First-principles data

## amorphous In-Ga-Zn oxide (In:Ga:Zn = 2:3:1), In atom (bonded to 6 O; 3.44 Å from the defect) at an O vacancy holding one H (charge +1; as H on metal; the missing O was bonded to 2 In and 2 Ga; nearest metals Ga at 1.9 Å, In at 2.3 Å, Ga at 2.5 Å, In at 2.8 Å and Ga at 3.6 Å)
r2SCAN meta-GGA results
remark: such values missed their lab check, which had only other elements; a learned potential made the glass
¹¹⁵In quadrupole coupling C_Q (eQV_zz/h): -244 MHz
EFG asymmetry parameter η: 0.85

## reaction Al(C2H5)3Cl* + ZrCpCl2* → Zr(C2H5)CpCl2* + Al(C2H5)2Cl* on Al-terminated D023-ZrAl3(110)
RPBE//rev-vdW-DF2 results
remark: this method puts whole depositions too far uphill; a bond is so stretched that an adsorbate may be little more than its pieces
Δ_rE for separately adsorbed species: 0.46 eV

## tetragonal PbTiO3 (P4mm), Pd on Ti's site
DD-RSH-CAM results
nearest-neighbour Pd–O distance, charge state -3: 2.02 angstrom
Pd displacement from the ideal lattice site, charge state -3: 1.00 angstrom
nearest-neighbour Pd–O distance, charge state -4: 2.00 angstrom
Pd displacement from the ideal lattice site, charge state -4: 1.10 angstrom

## one Pt adatom at the A step of Os(0001), the step with a square microfacet
r2SCAN+rVV10 results
energy at the lower step edge relative to the terrace: -1.405 eV

## amorphous Zr2Al2O7, one Ne atom, at one cell's bottleneck, in a ring of 4 Al, 2 Zr and 6 O atoms, centred 1.69 Å from the nearest atom of the undisturbed glass, closest contact Ne to O 2.23 Å
r2SCAN on r2SCAN+rVV10 geometries results
remark: not checked against measurements; a learned potential made the glass; bonds of the glass change
activation energy of permeability (peak of the lowest-barrier path across the glass, gas-phase reference): 2.64 eV
diffusion barrier (highest point on the lowest-barrier path through the glass, relative to the lowest-energy site): 1.65 eV

## a-In-Zn-O (cation ratio In:Zn = 1:5), O atom (neighbours Zn at 1.98 Å (which has 4 O), Zn at 2.01 Å (4 O), Zn at 2.02 Å (4 O), Zn at 2.14 Å (4 O), Zn at 2.24 Å (4 O); 2.37 Å from the defect) at an O vacancy (charge +2; the missing O was bonded to 4 Zn; nearest metals Zn at 1.7 Å, Zn at 2.4 Å, Zn at 2.7 Å, Zn at 2.9 Å and In at 3.1 Å)
r2SCAN with half a core hole results
remark: such values missed their lab check; a learned potential made the glass; includes a lasting rearrangement of the glass
O K-edge XANES onset shift (same atom, with defect minus without): -0.24 eV
change in oxygen K-edge X-ray absorption centroid energy from that of the same atom without the defect: -0.81 eV

## monoclinic zirconia, Se(O) center, O site with 3 Zr ligands, mean bond length 2.09 Å, net spin moment 1 μB when the charge is +3 and 0 μB when it is +2
r2SCAN meta-GGA results
remark: it has rearranged away from the named sites; one charge is never the lowest (negative U); such barriers missed their lab check, and real ones can be far lower
classical electron trapping barrier from configuration-coordinate potential energy curves, defect charge +3 before capture: 1.73 eV
activation barrier for capture of an electron at charge +3, Marcus model: 1.89 eV

## bare RuAl (110) substrate, C atom (bonded to 3 H and Si; one of 6 alike) of intact adsorbed SiMe3(NHSiMe3), adsorbed at a surface density of 1.00 × 10¹⁴ per cm²
r2SCAN ΔSCF on r2SCAN+rVV10 geometries results
remark: not checked against measurements; at best metastable, as a reacted form is lower; the hole is probably overscreened in this small cell; a charge-transfer final state, so the main line may lie higher
core-level C 1s binding-energy shift (relative to C bonded to 3 H and Si in gaseous SiMe3(NHSiMe3), after adding the adsorbate-free surface's work function): 0.14 eV